DFT results

With r²SCAN-D4/SMD//B3LYP-D4, we obtain for the aqueous cleavage of the Sn-O bond of Sn(OH)3-OGa(OH)2(H2O) (a cluster model of an oxide of In, Ga, Zn or Sn, such as IGZO or ITO) by F⁻ (3 further explicit waters, etchant at 1 mol/L, a path on which the metal first binds the new group) (remark: this method missed its lab check; the metal has fewer neighbors than in many solids, so may react far more easily than its film; the metal may hold too few waters; ωB97M-V's barriers on metals are below measured ones; forms with a further bridge, which can be much lower, were left out) a Gibbs free energy barrier at 25 °C (largest rise from the reactants or any preceding minimum) of 46.7 kJ/mol and a base-10 logarithm of the per-bond Eyring rate in s⁻¹ at 25 °C and an etchant concentration of 1 mol L⁻¹ of 4.6.